Computed values

PET-OMat-S (machine-learned potential) gives Cd1 Mg1 O8 W2 (space group P2, No. 3) a shear modulus (VRH average) of 52.72 GPa, a Young's modulus E in the Hill approximation of 138.6 GPa, a VRH Poisson's ratio of 0.314, a longitudinal wave speed cL in a polycrystal of 5.250 km s⁻¹, an isotropic aggregate VS of 2.732 km s⁻¹ and a Debye temperature derived from elastic moduli of 393.3 K.
SevenNet-l3i5 (machine-learned potential) gives ordered Sc0.75Al0.25N (space group Pm, No. 6) a cell volume per atom of 13 Å^3/atom.